Crystal; Symmetry; Theory; Effective density of valence states at 300 K [per cm³]; Distance to the next valence band of its spin [eV]; Distance to the valence top of the other spin [eV]
Br₅Cs₂Ni; I4mm, no. 107; r²SCAN+U+rVV10; 1.8e+20; 0.00; 0.03